Computed values

crystal, space group, system, method, remark, mean distance from the S site to its first shell of neighbours [Å]
CaS2, C2/c, -, HSE06, -, 2.096
C2H4N2S2, P2_1/c, -, r2SCAN+D3(BJ), -, 1.654
Ag6AsPS8, Pm, on the lattice of Ag6AsPSe8, r²SCAN, doubtful: the result may have an error that comes from the set-up or the analysis, 2.453
C4H6S2, P2_1/c, -, HSE06+D3, -, 1.493
PdS5, C2/m, -, PBEsol, -, 2.305
CS2, C2/c, -, r2SCAN+D3(BJ), -, 1.552
NaLiRu2S6, C2, -, r²SCAN, -, 2.421
C8H18N2S4, C2/m, -, r2SCAN+D3(BJ), -, 1.686
Sc2GeS4, C2/m, -, HSE06, -, 2.637
Sr2CaIrS6, P2_1/c, -, r²SCAN, -, 2.321
C18H8N4S2, C2/m, -, r2SCAN+D3(BJ), -, 1.662
Cs2HgS2, C2/m, -, PBEsol, -, 2.309